Computed values

CoPtSi2 (Pmc21), Mn substituting for Co, 1 in 8 by PET-OMat-S (machine-learned potential) → substitution energy 0.50 eV
L12 MnNi3 (Pm-3m), (111) surface, 6.2 Å film by DFT (PBEsol) → theoretical band gap 0.00 eV [measured: bulk MnNi3 (ordered fcc, Pm-3m): band gap 0 eV (metallic, no gap)]
Co3Au (Pm-3m) by EAM (force field) → longitudinal speed of sound in a polycrystal 4.458 km/s, transverse speed of sound in a polycrystal 2.079 km/s, elastic Debye temperature 299.4 K
InAlSb2 (P3m1), (11-20) surface, 4.5 Å film by DFT (PBEsol) → electron affinity 3.78 eV
trigonal CdZn5S5O (P3m1, #156) by SevenNet-0 (machine-learned potential) → volume 19.8 Å³ per atom
MoReS2Te2 (Imm2), Cl substituting for S (next to 2 Mo and 1 Re), 1 in 8 by DFT (r2SCAN) → substitution energy 0.58 eV
TlInS2-II (R-3m) by optB86b-vdW → theoretical widest gap near the Fermi level 0.437 eV, theoretical gap between filled and empty levels 0.437 eV [measured: TlInS2 (C2/c): band gap 2.2 eV (indirect)]
Cd2SeTe (P3m1), (11-20) surface, 9.1 Å film by HSEsol → theoretical smallest direct gap 2.196 eV
monoclinic ZrSi3O8 (C2, #5), N_O (site 2 of 4), 1 in every 16 substituted by DFT (PBE) → net spin moment of the cell 1 μB, largest spin moment on one atom 0.908 μB
(1 0 0) monoclinic Sc3Ga2N5 surface (C2/m, #12), film thickness 4.5 Å by DFT (r2SCAN) → theoretical band gap 0.00 eV
hexagonal KSnAs (P6_3mc, #186) by DFT (PBEsol) → energy of formation -0.39 eV per atom
hexagonal WMoTe4 (P-6m2, #187), neutral V_Mo, 24-atom simulation cell, with respect to the elemental phases by rev-vdW-DF2 (remark: doubtful) → defect formation energy 2.94 eV
(0001) hexagonal LuAl3 surface (P6_3/mmc, #194), film thickness 6.9 Å by DFT (r2SCAN) → surface energy 1.29 J/m²
ZrW2 (Fd-3m), neutral W-on-Zr antisite, 24-atom cell, W-rich by DFT (PBE) → defect formation energy 1.25 eV
(11-20) wurtzite SnC surface, 7.1 Å thick hydrogen-passivated film by DFT (PBE) → theoretical smallest direct gap 2.585 eV
NiSi, (001) film, about 8 Å thick, with Pd for the outermost Ni by DFT (PBE) → density of states within about 0.2 eV of the Fermi level 0.395 states/eV per atom
(1 1 0) tetragonal Pb5S4Te surface (I4/m, #87), film thickness 20.1 Å by HSE06@PBE → theoretical smallest direct gap 1.026 eV
Ni2GeNb (Pmmn), (100) surface, 6.0 Å film by PET-MAD-S 1.6 (machine-learned potential) → surface energy 2.17 J/m²
RuNiSi2 (P21) by PET-OMat-S (machine-learned potential) → lowest optical phonon at the zone centre (negative if imaginary) 133.4 cm⁻¹
Ni8TiGeSi6 (R3) by SevenNet-0 (machine-learned potential) → elastic constant C44 21.29 GPa, highest zone-centre vibration of the computed cell 391.1 cm⁻¹, energy of mixing from Ni4GeSi3 and Ni4TiSi3 in the R3 structure -12.93 meV/atom, Poisson's ratio (Hill average) 0.433, longitudinal speed of sound in a polycrystal 5.538 km/s, transverse speed of sound in a polycrystal 1.904 km/s
(11-20) trigonal GaAlN2 surface (P3m1, #156), film thickness 9.5 Å by PET-OMAD-S+D3(BJ) (machine-learned potential) → surface energy 2.53 J/m²
(0 0 1) tetragonal HfZrN2 surface (I4_1/amd, #141), film thickness 4.6 Å by DFT (PBE) → theoretical band gap 0.00 eV
K2As2SnS6 (P-3), Si substituting for As, 1 in 6 by DFT (PBEsol) → lattice constant a 6.733 Å, lattice constant c 7.302 Å, mean distance from the doped site to its 3 nearest neighbours 2.056 Å, change in volume per atom 3.012 %
(1 1 1) bcc W surface, film thickness 6.4 Å by spline MEAM (force field) → surface energy 3.83 J/m² [measured: W (Im-3m): mean surface energy 2.9 J/m² (crystal-vapour)]
monoclinic PdTa2S2Se4 (C2/m, #12) by PBE+D3(BJ) → energy of formation -0.75 eV per atom
WSSe, P_S in a sheet, 1 in every 12 substituted by DFT (PBE) (remark: doubtful) → ionization potential 5.56 eV
tetragonal Mg2HfSiAs4 (I-4, #82), Al_Si, 1 in every 4 substituted by DFT (PBEsol) → substitution energy 0.34 eV
trigonal TiO2 (P3_221, #154) by DFT-LDA (remark: doubtful: it includes the strain energy of another functional's geometry) → energy of formation -3.22 eV per atom [measured: TiO2 (phase not stated): formation enthalpy -944.7 kJ/mol (298 K)]
(0 1 0) monoclinic BaAu2PbO4 surface (C2/m, #12), film thickness 9.5 Å by DFT (r2SCAN) → electron affinity 4.74 eV
Ag2GaAlS4 (I-4), neutral S vacancy, 32-atom cell by WC → theoretical widest gap near the Fermi level 1.321 eV, theoretical gap between filled and empty levels 1.321 eV
trigonal W2SeTe3 (P3m1, #156), Cl_Te (site 2 of 3), Cl doping level: 8.33% by DFT (r2SCAN) → theoretical gap between filled and empty levels 0.000 eV
rhombohedral Ga2Al3P4As (R3m, #160) by PET-OMat-S (machine-learned potential) → energy of formation -0.52 eV per atom